N12-SX gives CsLaTeS (#1) (remark: doubtful: it includes the strain energy of another functional's geometry) a mixing energy relative to CsLaS2 and CsLaTe2 in the R-3m structure of 26.90 meV per atom.